Computed values

Formula & System & Theory & Remark & lg of the uptake rate on TiSi2(001) relative to that on SiO2, at 150 °C \\
\hline
bare C54-TiSi2(001) versus amorphous SiO2 with 4.1 OH per nm² & initial uptake of tricarbonyl(trimethylenemethane)ruthenium after the inhibitor trimethoxy(propyl)silane (100 Pa; a layer with a one-molecule gap in each cell wherever it stays), precursor at 10 Pa & transition-state theory on rev-vdW-DF2//r2SCAN+rVV10 (no better than guessing on published processes) & this method missed its lab check on sticking probabilities; first steps on ideal surfaces, not a film's selectivity; one patch of a glass that a learned potential made; the reference surface relaxed to a lower form; the slab has a lower form; this approach missed its lab check on selectivity; uptake on TiSi2(001) is rough & 8.7 \\